DFT results

formula	space group	system	theory	r2SCAN Ziman electron-phonon resistivity at 77 K, SOC-corrected where applicable [μΩ·cm]
ReTcO6	Fm-3m	spin-orbit: if heavy	the Boltzmann equation for a metal (r²SCAN, scaled by Ziman's formula, with PBEsol's spin-orbit correction)	0.51
tetragonal PtLaCa	P4/mmm	-	the Boltzmann equation for a metal (r²SCAN, scaled by Ziman's formula, with PBEsol's spin-orbit correction)	6.00
monoclinic PaTh3C4	C2/m	spin-orbit: if heavy	the Boltzmann equation for a metal (r²SCAN, scaled by Ziman's formula, with PBEsol's spin-orbit correction)	8.12
cubic TcMoTaHf	F-43m	spin-orbit: if heavy	the Boltzmann equation for a metal (r²SCAN, scaled by Ziman's formula, with PBEsol's spin-orbit correction)	1.02
orthorhombic Ta2BC	Cmcm	spin-orbit: if heavy	the Boltzmann equation for a metal (r²SCAN, scaled by Ziman's formula, with PBEsol's spin-orbit correction)	5.68
Zr2Pd3Hg	P4mm	-	the Boltzmann equation for a metal (r²SCAN, scaled by Ziman's formula, with PBEsol's spin-orbit correction)	4.72
orthorhombic In2CsSbAs	Pmmn	spin-orbit: if heavy	the Boltzmann equation for a metal (r²SCAN, scaled by Ziman's formula, with PBEsol's spin-orbit correction)	10.96
TaMn	Pm-3m	spin-orbit: if heavy	the Boltzmann equation for a metal (r²SCAN, scaled by Ziman's formula, with PBEsol's spin-orbit correction)	0.54
HfB	R-3m	spin-orbit: if heavy	the Boltzmann equation for a metal (r²SCAN, scaled by Ziman's formula, with PBEsol's spin-orbit correction)	2.60
WIrPt	Imm2	spin-orbit: if heavy	the Boltzmann equation for a metal (r²SCAN, scaled by Ziman's formula, with PBEsol's spin-orbit correction)	3.41
TaW3	Fm-3m	-	the Boltzmann equation for a metal (r²SCAN, scaled by Ziman's formula, with PBEsol's spin-orbit correction)	0.67
Hf2ZrB4N	R-3m	spin-orbit: if heavy	the Boltzmann equation for a metal (r²SCAN, scaled by Ziman's formula, with PBEsol's spin-orbit correction)	1.10
orthorhombic ThB2C	Pmma	spin-orbit: if heavy	the Boltzmann equation for a metal (r²SCAN, scaled by Ziman's formula, with PBEsol's spin-orbit correction)	1.33
orthorhombic Ta3B2	Cmmm	spin-orbit: if heavy	the Boltzmann equation for a metal (r²SCAN, scaled by Ziman's formula, with PBEsol's spin-orbit correction)	1.38
rhombohedral Th4C3Sb	R-3m	spin-orbit: if heavy	the Boltzmann equation for a metal (r²SCAN, scaled by Ziman's formula, with PBEsol's spin-orbit correction)	7.39
hexagonal Zr3C2Bi	P6_3/mmc	spin-orbit: if heavy	the Boltzmann equation for a metal (r²SCAN, scaled by Ziman's formula, with PBEsol's spin-orbit correction)	3.89
1T-titanium(IV) telluride	-	-	the Boltzmann equation for a metal (r²SCAN, scaled by Ziman's formula, with PBEsol's spin-orbit correction)	17.54
orthorhombic Sc3SbTe2	Cmcm	spin-orbit: if heavy	the Boltzmann equation for a metal (r²SCAN, scaled by Ziman's formula, with PBEsol's spin-orbit correction)	3.59
trigonal platinum dibismuthide	P31m	-	the Boltzmann equation for a metal (r²SCAN, scaled by Ziman's formula, with PBEsol's spin-orbit correction)	16.92
cubic Pd6HfSc	Fm-3m	spin-orbit: if heavy	the Boltzmann equation for a metal (r²SCAN, scaled by Ziman's formula, with PBEsol's spin-orbit correction)	0.99
orthorhombic Hf3ScN4	Cmmm	spin-orbit: if heavy	the Boltzmann equation for a metal (r²SCAN, scaled by Ziman's formula, with PBEsol's spin-orbit correction)	1.69
trigonal In3ScNa2Te6	P-3m1	spin-orbit: if heavy	the Boltzmann equation for a metal (r²SCAN, scaled by Ziman's formula, with PBEsol's spin-orbit correction)	13.84
β-Sn	I41/amd	-	the Boltzmann equation for a metal (r²SCAN, scaled by Ziman's formula, with PBEsol's spin-orbit correction)	2.41
tetragonal W4NbGe2Si8	I4/mmm	spin-orbit: if heavy	the Boltzmann equation for a metal (r²SCAN, scaled by Ziman's formula, with PBEsol's spin-orbit correction)	2.36